Computed values

gaseous CuO(hfac) (hfac: hexafluoroacetylacetonate) was studied in ωB97M-V//ωB97X-D3(BJ), where its 2S + 1 of the lowest-energy spin state equals 3. Within ωB97M-V//ωB97X-D3(BJ), gaseous MnCpBr is found to have a 2S + 1 of the lowest-energy spin state of 6. Within ωB97M-V//ωB97X-D3(BJ), gaseous MoO(HCOO)Cl2 is found to have a 2S + 1 of the lowest-energy spin state of 2. gaseous VCl3(NiPr2)⁺ (cation of: trichloro(diisopropylamido)vanadium) was studied in ωB97M-V//ωB97X-D3(BJ) (remark: the ion is at best metastable), where its ground-state 2S + 1 value equals 1. Within ωB97M-V//ωB97X-D3(BJ), gaseous WH2(CH3C(O)O)Cp is found to have a 2S + 1 of the lowest-energy spin state of 1. Within ωB97M-V//ωB97X-D3(BJ), gaseous Cr(CO)4(OH2)⁺ (cation of: aquatetracarbonylchromium) (remark: a ground state's spin is unsure) is found to have a ground-state 2S + 1 value of 4.